Ca3BSbO3 (space group P63/mmc), Al substituting for B, 1 in 6
functional: DFT-PBEsol
substitution energy: 1.14 eV

CrOCl (space group Pmmn, no. 59), two-dimensional crystal, 2 layers
functional: LDA+U
net magnetic moment: 1.00 μB per atom

YCuTe2 (space group P2/m, no. 10), P-for-Te substitution (PTe) (next to 2 Cu), 1 in 16
functional: DFT-r2SCAN
substitution energy: 0.69 eV

MgCu2SiSe4 (space group Pmn21, no. 31), Fe-for-Mg substitution (FeMg), 1 in 8
functional: r²SCAN+rVV10
net spin moment of the cell: 4 μB
largest spin moment on one atom: 3.416 μB

Y3AlSe2(001) (space group Immm, no. 71), 19.0 Å film
functional: HSE12s
calculated band gap: 0.00 eV

Zr3Ti3Ge2Si (space group P31m, no. 157), neutral Ti vacancy (VTi), 27-atom cell
functional: DFT-HSE06
density of states within about 0.4 eV of the Fermi level: 0.567 states/eV per atom

Ti4SiC2As (space group P-6m2), (11-20) surface, 7.7 Å film
functional: DFT-r2SCAN
mean distance to the nearest neighbour: 2.185 Å
distance between the film's outermost nuclei: 7.192 Å
shortest distance between two atoms: 2.019 Å

Fe6PtPdNi2(110) (space group P4mm, no. 99), 5.6 Å film
functional: AM05
remark: doubtful: it includes the strain energy of another functional's geometry
surface energy: 2.67 J/m²